Computed values

According to r2SCAN0, SnMgGe2O4 [#107] (under 2 GPa) has a calculated band gap of 2.51 eV.